r2SCAN+U predicts that Li7NpO6 in R3 has an other spins edge below the valence band top of 1.43 eV and an other spins edge above the conduction band bottom of 0.62 eV.
r2SCAN+U+rVV10 predicts that Na2InVCl6 in P1 has an other spins edge below the valence band top of 0.13 eV and an other spins edge above the conduction band bottom of 1.28 eV.